{"formula": "tetragonal BaCaHf2O6", "sg": "P4/mmm, no. 123", "xc": "GGA-PBE", "electron effective mass [m_e]": 0.50}
{"formula": "ZrSSe", "case": "two-dimensional crystal", "xc": "GGA-PBEsol", "electron effective mass [m_e]": 0.40}
{"formula": "orthorhombic Cd2ZnSeTe2", "sg": "Imm2, no. 44", "case": "under biaxial strain of +3% in the (100) plane", "xc": "GLLB-SC", "electron effective mass [m_e]": 0.07}
{"formula": "K2NiF4-type strontium orthostannate", "sg": "I4/mmm, no. 139", "case": "under biaxial strain of +2% in the (001) plane", "xc": "WC", "electron effective mass [m_e]": 0.35}
{"formula": "monoclinic TaNbO5", "sg": "P2/m, no. 10", "xc": "GGA-PBE", "remark": "doubtful", "electron effective mass [m_e]": 0.42}
{"formula": "monoclinic ordered WS1.25Se0.75", "sg": "Pm, no. 6", "case": "under biaxial strain of +0.5% in the (001) plane", "xc": "PBE+D3(BJ)", "remark": "doubtful", "electron effective mass [m_e]": 0.43}
{"formula": "tetragonal Hf2ZrSiO8", "sg": "P-4m2, no. 115", "case": "keeping the Hf2ZrTiO8 lattice", "xc": "GGA-PBE", "electron effective mass [m_e]": 0.37}
{"formula": "monoclinic Sc8AlInN10", "sg": "P2/m, no. 10", "xc": "LDA", "remark": "doubtful: the gap is so narrow that the bands may be inverted", "electron effective mass [m_e]": 0.31}
{"formula": "CLYC (CLYC)", "xc": "GGA-PBEsol", "electron effective mass [m_e]": 1.23}
{"formula": "cubic Li2O (lithium oxide)", "sg": "Pn-3m, no. 224", "xc": "GGA-PBEsol", "electron effective mass [m_e]": 0.53}
{"formula": "InNbC2", "sg": "P63mc", "case": "-3% biaxial strain in the (0001) plane", "xc": "GGA-PBEsol", "remark": "doubtful", "electron effective mass [m_e]": 0.37}
{"formula": "orthorhombic BaHgGeSe4", "sg": "Ama2, no. 40", "case": "applied [001]–[010] shear of +5.4%", "xc": "GGA-PBE", "electron effective mass [m_e]": 0.51}
{"formula": "monoclinic Se5S", "sg": "C2, no. 5", "xc": "PBE+D3(BJ)", "electron effective mass [m_e]": 0.13}
{"formula": "hexagonal ordered Sn1.5Ge1.5N4", "sg": "P-6, no. 174", "xc": "r²SCAN+rVV10", "electron effective mass [m_e]": 0.17}
{"formula": "monoclinic Y2HfGeO7", "sg": "Cm, no. 8", "case": "external pressure of 10 GPa", "xc": "r²SCAN", "electron effective mass [m_e]": 0.61}
{"formula": "monoclinic BaHg2Si2Se7", "sg": "Pc, no. 7", "case": "under biaxial strain of +3% in the (001) plane", "xc": "GGA-PBEsol", "electron effective mass [m_e]": 0.33}
{"formula": "orthorhombic Si2P2O", "sg": "Cmc21, no. 36", "case": "under biaxial strain of -2% in the (001) plane", "xc": "PBE+D4", "remark": "doubtful: the k-points may have missed a band edge, or a crossing of bands", "electron effective mass [m_e]": 0.37}
{"formula": "monoclinic TaVO5", "sg": "Pm, no. 6", "case": "keeping the TaNbO5 lattice", "xc": "BLYP", "electron effective mass [m_e]": 0.77}
{"formula": "monoclinic InScAl2N4", "sg": "Pm, no. 6", "xc": "GGA-PBE", "electron effective mass [m_e]": 0.25}
{"formula": "W2Se3Te", "sg": "P3m1", "xc": "rev-vdW-DF2", "electron effective mass [m_e]": 0.48}
{"formula": "orthorhombic Ba2SrTi3O9", "sg": "Cmmm, no. 65", "case": "[100] axis strained by +2.4%, remaining dimensions unchanged", "xc": "GGA-PBEsol", "electron effective mass [m_e]": 0.57}
{"formula": "GaSe", "sg": "P-6m2", "experiment": "GaSe (hexagonal, P63/mmc): electron mass 0.5 m_e (in the basal plane)", "xc": "r²SCAN+D3(BJ)", "electron effective mass [m_e]": 0.13}
{"formula": "trigonal ordered ZnSe0.5Te0.5", "sg": "P3m1, no. 156", "case": "uniaxially strained by -1.2% along [0001]", "xc": "GLLB-SC", "electron effective mass [m_e]": 0.12}
{"formula": "monoclinic ordered Mg0.375Zn0.625S", "sg": "Pm, no. 6", "case": "under biaxial strain of +2% in the (100) plane, other dimensions fixed", "xc": "LDA", "electron effective mass [m_e]": 0.18}
{"formula": "SnSiO4", "sg": "P2", "case": "+1.2% biaxial strain in the (100) plane", "xc": "vdW-DF-cx", "electron effective mass [m_e]": 0.48}
{"formula": "tetragonal SrCaZr2O6", "sg": "P4/mmm, no. 123", "xc": "GGA-PBE", "electron effective mass [m_e]": 0.50}
{"formula": "smithsonite (ZnCO3)", "sg": "R-3c", "case": "+3% biaxial strain in the (10-10) plane, other dimensions held", "xc": "mBJ", "electron effective mass [m_e]": 0.80}
{"formula": "orthorhombic GeSi2O6", "sg": "C222, no. 21", "case": "under biaxial strain of +3% in the (001) plane", "xc": "GGA-PBE", "electron effective mass [m_e]": 0.53}
{"formula": "zinc-blende AlP", "sg": "F-43m", "case": "+1.5% shear strain between [110] and [001]", "xc": "PW91", "remark": "doubtful", "electron effective mass [m_e]": 0.33}
{"formula": "cubic SnS2 (tin disulfide)", "sg": "Fd-3m, no. 227", "case": "under biaxial strain of +0.75% in the (001) plane", "xc": "GGA-PBE", "electron effective mass [m_e]": 0.46}
{"formula": "Ta3VN4O4", "sg": "Cm", "xc": "GGA-PBEsol", "electron effective mass [m_e]": 1.16}
{"formula": "tetragonal ordered Hf0.5Zr0.5O2", "sg": "P-4m2, no. 115", "xc": "GGA-PBE", "electron effective mass [m_e]": 0.89}